Formula; Symmetry; Case; Theory; Density of states within about 0.2 eV of the Fermi level [states/eV per atom]; Mean Fermi velocity [10⁵ m/s]; Spin polarisation near the Fermi level [%]; Largest spin moment on one atom [μB]
CoCu; P-6m2, hexagonal; -2.4% biaxial strain in the (11-20) plane; LDA; 1.191; 2.749; -65.30; 1.404